Task: estimate the r2SCAN meta-GGA result for Nb1 Se2 Ti3 [P4mm].
Answer: G 33 GPa and E-modulus 80 GPa

Q: What does r2SCAN meta-GGA give for Zn3In2N4 [R3m]?
A: The mass density is 6.26 g/cc, the cohesion energy is 3.18 eV per atom and the total density of states (TDOS) at E_F is 0.035 per eV per atom.

Q: What does HSE06 hybrid DFT give for Cr1 Mn2 S3 [C2/c]?
A: The largest site-resolved magnetic moment is 4.37 μB and the net magnetization is 0.00 T.

Task: estimate the r²SCAN+D4 result for Ge1 Sb4 Se4 [P-3m1].
Answer: atomic volume 27.9 Å³ per atom